First-principles data

Y2GeSb, (001) film, about 8 Å thick (on the ordered crystal's own axes), with Sc for the outermost Y by PBEsol => D(E) averaged from about 0.2 eV below to about 0.2 eV above EF 0.536 states/eV per atom
hexagonal Co₃FeY₂(101̄0) surface (P6₃/mmc), thickness t = 4.4 Å by PBEsol => D(E) averaged from about 0.2 eV below to about 0.2 eV above EF 1.252 states/eV per atom, spin polarisation near the Fermi level -54.34 %, maximum atom-resolved spin moment 2.516 Bohr magnetons
rhombohedral NiSrSi₂ (R3m) by HSE06 => D(E) averaged from about 0.2 eV below to about 0.2 eV above EF 0.230 states/eV per atom, ⟨vF⟩ 6.012 10⁵ m/s
monoclinic BaPt₂GeBi (P2₁/m) by PBEsol => D(E) averaged from about 0.2 eV below to about 0.2 eV above EF 0.399 states/eV per atom
orthorhombic PdRh₂La₂(100) surface (Immm), thickness t = 4.6 Å by r2SCAN => D(E) averaged from about 0.2 eV below to about 0.2 eV above EF 0.501 states/eV per atom
rhombohedral Sn₂Mn₃(101̄1) surface (R3̄m), thickness t = 4.5 Å by PBEsol (remark: not the ground state; doubtful) => D(E) averaged from about 0.2 eV below to about 0.2 eV above EF 1.005 states/eV per atom
tetragonal AlAg₄(101) surface (I4/m), thickness t = 10.2 Å by TASK (remark: doubtful) => D(E) averaged from about 0.2 eV below to about 0.2 eV above EF 0.300 states/eV per atom
tetragonal RhRu₄Ti₅(110) surface (P4/mmm), thickness t = 8.6 Å by HSE12 => D(E) averaged from about 0.2 eV below to about 0.2 eV above EF 0.454 states/eV per atom
Ta3Mo4 (R-3m), (0001) surface, 19.5 Å film by HISS => D(E) averaged from about 0.2 eV below to about 0.2 eV above EF 0.479 states/eV per atom
Pt2In3, (0001) film, about 11 Å thick, with Zn for the outermost In by WC => D(E) averaged from about 0.2 eV below to about 0.2 eV above EF 0.406 states/eV per atom
tetragonal Au₄Pd₃Y (I4/mmm) by HSE12 => D(E) averaged from about 0.2 eV below to about 0.2 eV above EF 0.346 states/eV per atom
orthorhombic Pd₂PtLa₂(001) surface (Immm), thickness t = 12.1 Å by LDA => D(E) averaged from about 0.2 eV below to about 0.2 eV above EF 0.711 states/eV per atom